Q: What does rVV10 give for orthorhombic Er1 I1 Se1 [Pmmn, no. 59] (remark: not the ground state)?
A: The total magnetic moment per atom is 1.0 μB/atom.

Q: What does B3PW91 give for triclinic Cu1 O7 S2 [P1̄, no. 2] (pressurized to 9 GPa)?
A: The total magnetic moment per atom is 0.1 μB/atom.

Task: estimate the AM05 result for monoclinic Au1 Ni1 O2 [C2/c, no. 15] (same cell size and shape as AgNiO₂).
Answer: total magnetic moment per atom 0.2 μB/atom

Task: estimate the r2SCAN+rVV10 result for monoclinic Mn1 Mo1 Se4 [C2/m, no. 12].
Answer: total magnetic moment per atom 0.6 μB/atom